First-principles data

When the dissociation of adsorbed CF into C and F adatoms on Ru(0001) with 3.9 preadsorbed O atoms per nm² (1.02 nm² cell) is calculated with r²SCAN+rVV10//rev-vdW-DF2 (remark: not checked against measurements), the energy of reaction with all species adsorbed separately is -0.25 eV.
We ran optB88-vdW//rev-vdW-DF2 on the reaction dmbd* → CH3C(CH)C(CH2)CH3* + H* on Al/Ru-terminated RuAl(110) (dmbd: 2,3-dimethylbutadiene) (remark: not checked against measurements) and found that its energy of reaction with all species adsorbed separately is 0.09 eV.
We ran r²SCAN+rVV10//rev-vdW-DF2 on bond scission in CH3OH* to give CH3* and OH* on Mo(110) with a pre-existing N(CH3)2 adlayer of density 4.5 nm⁻² (1.12 nm² cell) (remark: not checked against measurements; the layer rearranges into a higher form than its reference, and a lower one may exist) and found that its energy of reaction with all species adsorbed separately is -1.91 eV.
We ran r²SCAN+rVV10//rev-vdW-DF2 on the reaction MoCl4* + SiI3* → MoCl3* + SiClI3* on Mo/Si-terminated tetragonal MoSi2(110) (remark: this method puts whole depositions too far uphill) and found that its energy of reaction with all species adsorbed separately is 0.85 eV.
When the reaction F* + H* → HF(g) (recombinative desorption) at an adatom and the nearest rest atom (Si-F and Ge-H) on otherwise bare Si(111) (2×2) adatom surface (1.54 nm² cell) is calculated with HSE06-D3(BJ)//r²SCAN+rVV10 (remark: not checked against measurements), the energy of reaction to the separated products is 2.46 eV, the surface reaction energy excluding product desorption is 2.13 eV and the product desorption energy is 0.34 eV.
We ran RPBE//rev-vdW-DF2 on the reaction Ir(Cp)* → Ir* + (Cp)* on Ir(111) precovered with 3.9 N per nm² (1.03 nm² cell) (remark: this method puts whole depositions too far uphill) and found that its energy of reaction with all species adsorbed separately is 1.81 eV.
We ran RPBE//rev-vdW-DF2 on decomposition of adsorbed SiH3SiHSiH2 to adsorbed SiH2SiH and adsorbed SiH3 on Co/Si-terminated CoSi2(110) (remark: not checked against measurements) and found that its energy of reaction with all species adsorbed separately is -0.83 eV.
When N(CH3)2* → CH3NCH2* + H* on Al/Cu-terminated η2-CuAl(001) (axes b < c < a) is calculated with rev-vdW-DF2 (remark: not checked against measurements), the energy of reaction with all species adsorbed separately is 0.13 eV.
When the reaction Si3H8* → SiH3SiH2* + SiH3* on Co/Si-terminated CoSi(100) precovered with 1.3 iPr-amd per nm² (1.56 nm² cell, iPr-amd: N,N'-diisopropylacetamidinate) is calculated with optB88-vdW//rev-vdW-DF2 (remark: not checked against measurements; an adsorbate has partly split; an adsorbed state may be short-lived; it may split as it lands), the energy of reaction with all species adsorbed separately is -0.73 eV.
When the reaction Si3H8* → SiH3SiH2* + SiH3* on Si-terminated tetragonal WSi2(112) precovered with 4.8 CH3 per nm² (1.24 nm² cell) is calculated with optB88-vdW//rev-vdW-DF2 (remark: not checked against measurements; the layer rearranges into a higher form than its reference, and a lower one may exist), the energy of reaction with all species adsorbed separately is 0.64 eV.
We ran rev-vdW-DF2//r²SCAN+rVV10 on the reaction O-InCl2* + H2O → O-InCl(OH)* + HCl (co-reactant's ligand exchange; following O-H* + InCl3 → O-InCl2* + HCl; the grafted In is bonded to one O and one OH of the surface) on hydroxylated rutile-SnO2(110) carrying 4.7 terminal OH nm⁻² and 4.7 bridging OH nm⁻² (1.29 nm² cell) (remark: not checked against measurements; other bonds change too; sensitive to the slab's thickness) and found that its energy change on going from the separated reactants to the separated products is 0.55 eV and its product desorption energy is 0.36 eV.
We ran rev-vdW-DF2 on decomposition of adsorbed CH3NC(CH3)(O)NCH2 to adsorbed CH3NC(CH3)O and adsorbed CH2N on the Co(0001) surface (remark: not checked against measurements) and found that its energy of reaction with all species adsorbed separately is -1.34 eV.
When the reaction CH3CH* → CH3C* + H* on Al-terminated D023-ZrAl3(110) is calculated with optB88-vdW//rev-vdW-DF2 (remark: not checked against measurements), the energy of reaction with all species adsorbed separately is 0.58 eV.
When the loss of one Cl atom from adsorbed CH3Cl to the Rh(100) surface, leaving CH3* and Cl* is calculated with RPBE//rev-vdW-DF2 (remark: not checked against measurements), the energy of reaction with all species adsorbed separately is -1.10 eV.
When the reaction C2H5* + H* → C2H6(g) (recombinative desorption) at two bonded surface atoms (Ga-C2H5 and P-H) on otherwise clean GaP(110) surface (1.25 nm² cell) is calculated with RPBE//r²SCAN+rVV10 (remark: not checked against measurements), the ΔE_rxn (to separated products) is -0.46 eV, the ΔE_rxn to the adsorbed products, prior to product desorption is -0.28 eV and the gaseous product desorption energy is -0.18 eV.
When the reaction Si-O + H2S → Si-SH + H-O of one molecule with one Si-O bond in Si32C16O48H32 supercell representing OSG (SiCOH) with one CH2 bridge per three oxygen bridges (at one 1.62 Å bond picked as typical, with the attacked Si bonded to 3 O and 1 C, and the leaving O to 2 Si at an angle of 133° to the bond) is calculated with r²SCAN on r²SCAN+rVV10 geometries (remark: the same calculation in r2SCAN+rVV10 missed its lab check on reaction energies; the glass is a bond-switching model; the attacked bond doesn't fully break), the ΔEr with respect to the isolated gas molecule and the empty glass host (exothermic if < 0) is 2.10 eV.
We ran RPBE//rev-vdW-DF2 on surface decomposition of CH3CHCHC* to CH3CCHC* + H* on the Al termination of Ni2Al3(10-11) (remark: not checked against measurements) and found that its energy of reaction with all species adsorbed separately is 0.04 eV.
When the reaction Ga(CH3)2* + H* → GaCH3* + CH4(g) (elimination from an adsorbed fragment; the group's CH3 leaves with the other site's H, and its Ga atom bonds to that site) at neighbouring atoms of two dimers in one row (Si-Ga(CH3)2 and Si-H) on (2×1)-reconstructed Si(001) slab with the remaining surface sites capped by H atoms (2.36 nm² cell) is calculated with RPBE//r²SCAN+rVV10 (remark: not checked against measurements), the ΔE_rxn (to separated products) is 0.10 eV, the ΔE_rxn to the adsorbed products, prior to product desorption is 0.17 eV and the gaseous product desorption energy is -0.06 eV.
We ran rev-vdW-DF2 on the reaction SiHCl3* → SiHCl2* + Cl* on Ru/Si-terminated CsCl-type RuSi(110) precovered with 6.2 CO per nm² (0.97 nm² cell) (remark: not checked against measurements; the surface itself rearranges) and found that its energy of reaction with all species adsorbed separately is -0.65 eV.
We ran RPBE//r²SCAN+rVV10 on the etch step (*N)SiF3 + HF(g) + H2O(g) → *NH + H2O(g) + SiF4(g) (HF breaking the last Si-N back bond, with H2O as the proton's relay; once the site has reacted with 2 HF) on amorphous Si3N4 with 4.3 F and 4.3 NH per nm² (at the Si that starts bonded to F at 1.57, F at 1.57, F at 1.58 and N at 1.68 Å, whose 1.68 Å bond breaks, 1.16 nm² cell) (remark: not checked against measurements; its edge-sharing tetrahedra may be unusually reactive; one patch of a glass that a learned potential made; one site of one small amorphous model; the reference surface relaxed to a lower form; the surface is metastable, as it has a lower form) and found that its ΣE(isolated products) − ΣE(isolated reactants) is -0.76 eV, its energy change on forming the adsorbed products from the separated reactants is -0.80 eV and its product desorption energy (total for both gas molecules) is 0.04 eV.
When the loss of one I atom from adsorbed PtI2 to the Pt(111) surface, leaving PtI* and I* is calculated with rev-vdW-DF2 (remark: this method puts whole depositions too far uphill), the energy of reaction with all species adsorbed separately is 0.00 eV.
When hydrogen abstraction from H2O* by acac*, yielding OH* and Hacac*, on Cu(111) (Hacac: acetylacetone (enol), acac: acetylacetonate) is calculated with r²SCAN+rVV10//rev-vdW-DF2 (remark: not checked against measurements), the energy of reaction with all species adsorbed separately is 0.00 eV.
When the reaction Si2H6* → 2 SiH3* on Si-terminated IrSi(011) (axes b < a < c) precovered with 8.9 Cl per nm² (1.57 nm² cell) is calculated with optB88-vdW//rev-vdW-DF2 (remark: not checked against measurements), the energy of reaction with all species adsorbed separately is -1.62 eV.
When the reaction Al(Me-amd)Cl2* → Al(Me-amd)Cl* + Cl* on Al-terminated NiAl(100) (Me-amd: N,N'-dimethylacetamidinate) is calculated with rev-vdW-DF2 (remark: this method puts whole depositions too far uphill), the energy of reaction with all species adsorbed separately is -0.08 eV.